Relaxed structures from a DFT study of cyclo[C(C(CH)(CH3))CHCHC(CH3)(O)CHCH] adsorbed on Ru(10-11)

They can include metastable forms and reference structures, such as a clean host or a free molecule. Learned potentials proposed many of the starting structures, and made any amorphous part.

A slab (C10H11ORu96), relaxed in rev-vdW-DF2 with the first 48 atoms held:
118
Lattice="12.7002 0 0 -2.2867 12.4927 0 0 0 25" pbc="T T F"
Ru -0.196 1.928 6
Ru 6.154 1.928 6
Ru 1.54 4.01 6
Ru 7.89 4.01 6
Ru 3.275 6.092 6
Ru 9.625 6.092 6
Ru -1.339 8.174 6
Ru 5.011 8.174 6
Ru 0.396 10.256 6
Ru 6.746 10.256 6
Ru 2.132 12.338 6
Ru 8.482 12.338 6
Ru 2.401 1.528 6.343
Ru 8.751 1.528 6.343
Ru 4.136 3.61 6.343
Ru 10.486 3.61 6.343
Ru -0.478 5.692 6.343
Ru 5.872 5.692 6.343
Ru 1.257 7.774 6.343
Ru 7.607 7.774 6.343
Ru 2.993 9.856 6.343
Ru 9.343 9.856 6.343
Ru -1.622 11.938 6.343
Ru 4.728 11.938 6.343
Ru 4.419 1.61 8.058
Ru 10.769 1.61 8.058
Ru -0.196 3.692 8.058
Ru 6.154 3.692 8.058
Ru 1.54 5.774 8.058
Ru 7.89 5.774 8.058
Ru 3.275 7.856 8.058
Ru 9.625 7.856 8.058
Ru -1.339 9.939 8.058
Ru 5.011 9.939 8.058
Ru 0.396 12.021 8.058
Ru 6.746 12.021 8.058
Ru 0.665 1.21 8.401
Ru 7.015 1.21 8.401
Ru 2.401 3.292 8.401
Ru 8.751 3.292 8.401
Ru 4.136 5.374 8.401
Ru 10.486 5.374 8.401
Ru -0.478 7.456 8.401
Ru 5.872 7.456 8.401
Ru 1.257 9.539 8.401
Ru 7.607 9.539 8.401
Ru 2.993 11.621 8.401
Ru 9.343 11.621 8.401
Ru 10.766 3.37 10.144
Ru -0.202 5.462 10.144
Ru 1.508 7.557 10.109
Ru 9.62 9.631 10.148
Ru -1.344 11.707 10.145
Ru 4.996 11.704 10.149
Ru 2.669 1.294 10.15
Ru 9.03 1.301 10.153
Ru 4.41 3.393 10.161
Ru 6.154 5.454 10.207
Ru 7.903 7.536 10.166
Ru 3.276 9.62 10.166
Ru 5.889 9.227 10.448
Ru 5.275 0.916 10.481
Ru 11.63 0.892 10.479
Ru 0.661 2.978 10.482
Ru 7.001 2.99 10.476
Ru 2.418 5.063 10.491
Ru 8.747 5.067 10.46
Ru 4.125 7.13 10.491
Ru 10.475 7.144 10.469
Ru -0.476 9.219 10.474
Ru 1.258 11.306 10.474
Ru 7.596 11.314 10.482
Ru 0.963 0.956 12.146
Ru 7.331 0.959 12.14
Ru 2.68 3.021 12.142
Ru 9.073 3.023 12.124
Ru 10.806 5.106 12.119
Ru -0.213 7.181 12.127
Ru 7.918 9.319 12.121
Ru 3.29 11.407 12.149
Ru 9.654 11.372 12.144
Ru 4.403 5.117 12.223
Ru 6.226 7.245 12.174
Ru 1.508 9.309 12.167
Ru 3.53 0.57 12.423
Ru 9.892 0.573 12.429
Ru 5.264 2.599 12.415
Ru 11.629 2.655 12.426
Ru 0.643 4.73 12.416
Ru 10.476 8.906 12.412
Ru -0.496 10.994 12.42
Ru 5.861 11.003 12.418
Ru 2.348 6.811 12.466
Ru 8.838 6.841 12.477
Ru 7.023 4.622 12.558
Ru 4.078 8.972 12.551
C 2.579 8.4 13.913
O 8.217 5.568 14.022
C 5.186 7.612 14.11
C 4.163 6.578 14.307
C 6.592 7.326 14.277
C 4.601 5.213 14.421
H 1.813 9.046 14.41
C 6.039 4.898 14.488
C 2.817 7.101 14.538
H 4.894 8.64 14.457
H 7.205 8.174 14.612
H 3.901 4.485 14.842
C 7.049 5.991 14.819
H 6.258 3.962 15.022
H 0.9 6.912 15.505
H 1.882 5.433 15.554
C 1.925 6.531 15.61
C 7.465 6.061 16.28
H 8.255 6.816 16.415
H 7.849 5.086 16.612
H 2.303 6.803 16.612
H 6.602 6.337 16.906
